Computed values

[r2SCAN+D3(BJ)] In3Ga3SSe5 [Cm]: mean atomic volume = 26.7 Å^3/atom
[DFT (PBEsol)] ordered PbSe0.5Te0.5(1 0 0) surface [P4/nmm], film thickness 8.9 Å: CBM depth below vacuum = 3.89 eV
[OFR2] Ca3ZnAl3Ge2 [P-62m]: DOS within ~0.4 eV of EF = 0.309 states/eV per atom
[r2SCAN meta-GGA] HgCoC4N4Se4 [I-4], B substituting for C, 25% B: total spin magnetic moment of the cell = 4 μ_B, maximum local spin moment = 2.631 μ_B
[DFT (PBEsol)] Sn2Si5C [Cm]: lowest optical phonon frequency at Γ (imaginary shown as negative) = 62.23 1/cm
[r2SCAN+D3(BJ)-ATM] corundum-type V2O3 [R-3c], Mg substituting for vanadium, x_Mg = 25%: DOS within ~0.4 eV of EF = 0.459 states/eV per atom, spin polarization around the Fermi energy = 99.98 %, total spin magnetic moment of the cell = 5 μ_B, maximum local spin moment = 1.440 μ_B
[HSE06 hybrid DFT] Ti2TaBi(1 1 0) surface [P4/mmm], film thickness 7.4 Å (remark: doubtful: it includes the strain energy of another functional's geometry): surface energy = 1.40 J m-2
[HSE06 hybrid DFT] Al2CO [P-4m2], neutral O vacancy, pure-element reservoirs, 32-atom supercell (remark: doubtful: it includes the strain energy of another functional's geometry): formation energy E_f = 6.37 eV